Simulation summary

a free-standing (110) slab of tetragonal (P42/nmc) HfO2 with 4 cation layers (indexed with a = 3.6 Å, b = 3.6 Å, c = 5.2 Å, slab cell relaxed in plane at fixed symmetry, per-area values normalized to the as-cut area, no adsorbates) was studied in r2SCAN+rVV10 (remark: not checked against measurements; keeps its phase only while its symmetry is held), where its surface formation energy (mean of both faces) equals 2.4 J/m², its energy above the bulk monoclinic (P21/c) polymorph equals 1113.8 meV per cation and its magnitude of the vacuum-level offset between the two faces equals 0.00 eV.
a free-standing (001) slab of tetragonal (P42/nmc) Hf0.5Zr0.5O2 with 6 cation layers (bare slab with cations ordered in alternating Hf and Zr planes, Miller indices for a 3.6 × 3.6 × 5.2 Å cell) was studied in PBEsol on r2SCAN+rVV10 geometries (remark: not checked against measurements), where its surface formation energy (mean of both faces) equals 1.4 J/m², its energy above the bulk monoclinic (P21/c) polymorph equals 478.6 meV per cation, its energy of the parent bulk crystal relative to the bulk monoclinic (P21/c) phase equals 106.7 meV per cation and its magnitude of the vacuum-level offset between the two faces equals 0.00 eV.